{"compound": "Rh4Pt5Zn", "space_group": "P4/mmm", "method": "DFT-r2SCAN", "plasma frequency [eV]": 5.53, "rms Fermi velocity [×10⁵ m/s]": 3.68, "resistivity times mean free path [×10⁻¹⁶ Ω m²]": 6.86, "lowest plasma frequency [eV]": 3.81, "highest plasma frequency [eV]": 6.21, "resistivity times mean free path along best axis [×10⁻¹⁶ Ω m²]": 5.24}
{"compound": "La10Si8N3", "space_group": "P-62m", "method": "DFT-r2SCAN", "plasma frequency [eV]": 1.58, "rms Fermi velocity [×10⁵ m/s]": 2.79, "resistivity times mean free path [×10⁻¹⁶ Ω m²]": 57.8, "lowest plasma frequency [eV]": 1.37, "highest plasma frequency [eV]": 1.93, "resistivity times mean free path along best axis [×10⁻¹⁶ Ω m²]": 40.1}
{"compound": "YMg3Cu", "space_group": "Cmmm", "method": "DFT-r2SCAN", "plasma frequency [eV]": 3.76, "rms Fermi velocity [×10⁵ m/s]": 4.75, "resistivity times mean free path [×10⁻¹⁶ Ω m²]": 18.2, "lowest plasma frequency [eV]": 2.79, "highest plasma frequency [eV]": 4.97, "resistivity times mean free path along best axis [×10⁻¹⁶ Ω m²]": 11.6}
{"compound": "NbV6W2", "space_group": "P-1", "method": "DFT-r2SCAN", "plasma frequency [eV]": 3.78, "rms Fermi velocity [×10⁵ m/s]": 2.74, "resistivity times mean free path [×10⁻¹⁶ Ω m²]": 10.8, "lowest plasma frequency [eV]": 3.06, "highest plasma frequency [eV]": 4.22, "resistivity times mean free path along best axis [×10⁻¹⁶ Ω m²]": 8.40}
{"compound": "CeRu2B2", "space_group": "Fddd", "method": "DFT-r2SCAN", "plasma frequency [eV]": 1.72, "rms Fermi velocity [×10⁵ m/s]": 1.35, "resistivity times mean free path [×10⁻¹⁶ Ω m²]": 26.1, "lowest plasma frequency [eV]": 1.45, "highest plasma frequency [eV]": 1.88, "resistivity times mean free path along best axis [×10⁻¹⁶ Ω m²]": 23.3}
{"compound": "ScZr5Al2", "space_group": "Pbam", "method": "DFT-r2SCAN", "plasma frequency [eV]": 2.53, "rms Fermi velocity [×10⁵ m/s]": 2.42, "resistivity times mean free path [×10⁻¹⁶ Ω m²]": 20.2, "lowest plasma frequency [eV]": 2.31, "highest plasma frequency [eV]": 2.87, "resistivity times mean free path along best axis [×10⁻¹⁶ Ω m²]": 16.7}
{"compound": "Ca2Au3ZnGe4", "space_group": "P-4m2", "method": "DFT-r2SCAN", "plasma frequency [eV]": 4.71, "rms Fermi velocity [×10⁵ m/s]": 7.43, "resistivity times mean free path [×10⁻¹⁶ Ω m²]": 17.2, "lowest plasma frequency [eV]": 3.82, "highest plasma frequency [eV]": 5.10, "resistivity times mean free path along best axis [×10⁻¹⁶ Ω m²]": 15.0}
{"compound": "NbCrIr6", "space_group": "P-6m2", "method": "DFT-r2SCAN", "plasma frequency [eV]": 4.38, "rms Fermi velocity [×10⁵ m/s]": 4.27, "resistivity times mean free path [×10⁻¹⁶ Ω m²]": 11.8, "lowest plasma frequency [eV]": 3.88, "highest plasma frequency [eV]": 4.61, "resistivity times mean free path along best axis [×10⁻¹⁶ Ω m²]": 10.8}
{"compound": "LaPt3Ge2", "space_group": "C2/m", "method": "DFT-r2SCAN", "plasma frequency [eV]": 2.58, "rms Fermi velocity [×10⁵ m/s]": 2.93, "resistivity times mean free path [×10⁻¹⁶ Ω m²]": 24.6, "lowest plasma frequency [eV]": 2.09, "highest plasma frequency [eV]": 3.05, "resistivity times mean free path along best axis [×10⁻¹⁶ Ω m²]": 18.9}
{"compound": "LaCuAg2", "space_group": "C2/c", "method": "DFT-r2SCAN", "plasma frequency [eV]": 3.22, "rms Fermi velocity [×10⁵ m/s]": 3.65, "resistivity times mean free path [×10⁻¹⁶ Ω m²]": 18.9, "lowest plasma frequency [eV]": 2.79, "highest plasma frequency [eV]": 3.75, "resistivity times mean free path along best axis [×10⁻¹⁶ Ω m²]": 15.1}
{"compound": "Y2CrAgC", "space_group": "P4/mmm", "method": "DFT-r2SCAN", "plasma frequency [eV]": 3.25, "rms Fermi velocity [×10⁵ m/s]": 4.69, "resistivity times mean free path [×10⁻¹⁶ Ω m²]": 22.9, "lowest plasma frequency [eV]": 2.83, "highest plasma frequency [eV]": 3.96, "resistivity times mean free path along best axis [×10⁻¹⁶ Ω m²]": 16.5}
{"compound": "Sc4Pd3Ag", "space_group": "P4/mmm", "method": "DFT-r2SCAN", "plasma frequency [eV]": 5.49, "rms Fermi velocity [×10⁵ m/s]": 5.93, "resistivity times mean free path [×10⁻¹⁶ Ω m²]": 9.99, "lowest plasma frequency [eV]": 4.09, "highest plasma frequency [eV]": 6.07, "resistivity times mean free path along best axis [×10⁻¹⁶ Ω m²]": 8.39}
{"compound": "KIrIn3", "space_group": "Pm-3m", "method": "DFT-r2SCAN", "plasma frequency [eV]": 2.82, "rms Fermi velocity [×10⁵ m/s]": 3.78, "resistivity times mean free path [×10⁻¹⁶ Ω m²]": 24.7}
{"compound": "Mg5BiSb2", "space_group": "Immm", "method": "r²SCAN+rVV10", "plasma frequency [eV]": 2.97, "rms Fermi velocity [×10⁵ m/s]": 6.31, "resistivity times mean free path [×10⁻¹⁶ Ω m²]": 36.8, "lowest plasma frequency [eV]": 2.62, "highest plasma frequency [eV]": 3.37, "resistivity times mean free path along best axis [×10⁻¹⁶ Ω m²]": 27.0}
{"compound": "Ba3Y3ScTe8", "space_group": "R-3m", "method": "r²SCAN+rVV10", "plasma frequency [eV]": 2.69, "rms Fermi velocity [×10⁵ m/s]": 5.57, "resistivity times mean free path [×10⁻¹⁶ Ω m²]": 38.2, "lowest plasma frequency [eV]": 2.55, "highest plasma frequency [eV]": 2.76, "resistivity times mean free path along best axis [×10⁻¹⁶ Ω m²]": 37.3}
{"compound": "CaZn5Al7", "space_group": "Imm2", "method": "DFT-r2SCAN", "plasma frequency [eV]": 6.13, "rms Fermi velocity [×10⁵ m/s]": 7.90, "resistivity times mean free path [×10⁻¹⁶ Ω m²]": 11.1, "lowest plasma frequency [eV]": 5.88, "highest plasma frequency [eV]": 6.52, "resistivity times mean free path along best axis [×10⁻¹⁶ Ω m²]": 10.2}
{"compound": "TiFe4Sn", "space_group": "F-43m", "method": "DFT-r2SCAN", "plasma frequency [eV]": 2.09, "rms Fermi velocity [×10⁵ m/s]": 2.75, "resistivity times mean free path [×10⁻¹⁶ Ω m²]": 34.5, "spin polarisation of current [%]": 63}
{"compound": "Au5Ge", "space_group": "C2", "method": "DFT-r2SCAN", "plasma frequency [eV]": 5.83, "rms Fermi velocity [×10⁵ m/s]": 9.03, "resistivity times mean free path [×10⁻¹⁶ Ω m²]": 13.7, "lowest plasma frequency [eV]": 4.92, "highest plasma frequency [eV]": 6.31, "resistivity times mean free path along best axis [×10⁻¹⁶ Ω m²]": 11.9}
{"compound": "MgAuGa2", "space_group": "Cmcm", "method": "DFT-r2SCAN", "plasma frequency [eV]": 6.39, "rms Fermi velocity [×10⁵ m/s]": 10.1, "resistivity times mean free path [×10⁻¹⁶ Ω m²]": 13.3, "lowest plasma frequency [eV]": 5.06, "highest plasma frequency [eV]": 7.43, "resistivity times mean free path along best axis [×10⁻¹⁶ Ω m²]": 10.8}
{"compound": "Au5Zn", "space_group": "Cmmm", "method": "DFT-r2SCAN", "plasma frequency [eV]": 7.62, "rms Fermi velocity [×10⁵ m/s]": 11.4, "resistivity times mean free path [×10⁻¹⁶ Ω m²]": 10.1, "lowest plasma frequency [eV]": 7.31, "highest plasma frequency [eV]": 8.18, "resistivity times mean free path along best axis [×10⁻¹⁶ Ω m²]": 9.11}
{"compound": "Ta2MoCo", "space_group": "P4/mmm", "method": "DFT-r2SCAN", "plasma frequency [eV]": 4.46, "rms Fermi velocity [×10⁵ m/s]": 4.65, "resistivity times mean free path [×10⁻¹⁶ Ω m²]": 12.9, "lowest plasma frequency [eV]": 4.45, "highest plasma frequency [eV]": 4.48, "resistivity times mean free path along best axis [×10⁻¹⁶ Ω m²]": 12.8}
{"compound": "La3Mg7Zn4", "space_group": "C2/m", "method": "DFT-r2SCAN", "plasma frequency [eV]": 2.57, "rms Fermi velocity [×10⁵ m/s]": 2.96, "resistivity times mean free path [×10⁻¹⁶ Ω m²]": 25.1, "lowest plasma frequency [eV]": 2.07, "highest plasma frequency [eV]": 3.12, "resistivity times mean free path along best axis [×10⁻¹⁶ Ω m²]": 17.5}
{"compound": "FePd6Au", "space_group": "P4/mmm", "method": "DFT-r2SCAN", "plasma frequency [eV]": 5.44, "rms Fermi velocity [×10⁵ m/s]": 4.68, "resistivity times mean free path [×10⁻¹⁶ Ω m²]": 10.1, "lowest plasma frequency [eV]": 5.29, "highest plasma frequency [eV]": 5.51, "resistivity times mean free path along best axis [×10⁻¹⁶ Ω m²]": 9.73}
{"compound": "W7Cr", "space_group": "R-3m", "method": "DFT-r2SCAN", "plasma frequency [eV]": 6.24, "rms Fermi velocity [×10⁵ m/s]": 7.32, "resistivity times mean free path [×10⁻¹⁶ Ω m²]": 10.3, "lowest plasma frequency [eV]": 6.22, "highest plasma frequency [eV]": 6.28, "resistivity times mean free path along best axis [×10⁻¹⁶ Ω m²]": 10.1}
{"compound": "MgPd3As", "space_group": "C2/m", "method": "DFT-r2SCAN", "plasma frequency [eV]": 4.02, "rms Fermi velocity [×10⁵ m/s]": 5.05, "resistivity times mean free path [×10⁻¹⁶ Ω m²]": 16.1, "lowest plasma frequency [eV]": 3.15, "highest plasma frequency [eV]": 4.68, "resistivity times mean free path along best axis [×10⁻¹⁶ Ω m²]": 12.1}
{"compound": "Sc2PdGe2", "space_group": "P4/mbm", "method": "DFT-r2SCAN", "plasma frequency [eV]": 2.90, "rms Fermi velocity [×10⁵ m/s]": 3.10, "resistivity times mean free path [×10⁻¹⁶ Ω m²]": 19.9, "lowest plasma frequency [eV]": 2.76, "highest plasma frequency [eV]": 3.15, "resistivity times mean free path along best axis [×10⁻¹⁶ Ω m²]": 15.5}
{"compound": "Eu2V2O7", "space_group": "C2/m", "method": "DFT-r2SCAN", "plasma frequency [eV]": 0.32, "rms Fermi velocity [×10⁵ m/s]": 0.61, "resistivity times mean free path [×10⁻¹⁶ Ω m²]": 374, "lowest plasma frequency [eV]": 0.28, "highest plasma frequency [eV]": 0.36, "resistivity times mean free path along best axis [×10⁻¹⁶ Ω m²]": 304}
{"compound": "SrSn6Bi2", "space_group": "C2/m", "method": "r²SCAN+rVV10", "plasma frequency [eV]": 3.76, "rms Fermi velocity [×10⁵ m/s]": 7.13, "resistivity times mean free path [×10⁻¹⁶ Ω m²]": 27.4, "lowest plasma frequency [eV]": 2.31, "highest plasma frequency [eV]": 4.62, "resistivity times mean free path along best axis [×10⁻¹⁶ Ω m²]": 19.4}
{"compound": "Sr2PdPtIn4", "space_group": "Amm2", "method": "DFT-r2SCAN", "plasma frequency [eV]": 4.06, "rms Fermi velocity [×10⁵ m/s]": 6.04, "resistivity times mean free path [×10⁻¹⁶ Ω m²]": 19.6, "lowest plasma frequency [eV]": 3.51, "highest plasma frequency [eV]": 4.43, "resistivity times mean free path along best axis [×10⁻¹⁶ Ω m²]": 17.0}
{"compound": "Ni3In2S2 shandite", "method": "DFT-r2SCAN", "plasma frequency [eV]": 3.13, "rms Fermi velocity [×10⁵ m/s]": 3.82, "resistivity times mean free path [×10⁻¹⁶ Ω m²]": 20.4, "lowest plasma frequency [eV]": 2.28, "highest plasma frequency [eV]": 3.48, "resistivity times mean free path along best axis [×10⁻¹⁶ Ω m²]": 16.7}
{"compound": "FeNi4Zn", "space_group": "C2/m", "method": "DFT-r2SCAN", "plasma frequency [eV]": 5.67, "rms Fermi velocity [×10⁵ m/s]": 3.89, "resistivity times mean free path [×10⁻¹⁶ Ω m²]": 8.01, "lowest plasma frequency [eV]": 5.28, "highest plasma frequency [eV]": 6.25, "resistivity times mean free path along best axis [×10⁻¹⁶ Ω m²]": 5.71}
{"compound": "ordered Hf0.5Zr4.5Zn", "space_group": "P4/mmm", "method": "DFT-r2SCAN", "plasma frequency [eV]": 2.75, "rms Fermi velocity [×10⁵ m/s]": 2.52, "resistivity times mean free path [×10⁻¹⁶ Ω m²]": 17.9, "lowest plasma frequency [eV]": 2.22, "highest plasma frequency [eV]": 2.98, "resistivity times mean free path along best axis [×10⁻¹⁶ Ω m²]": 15.3}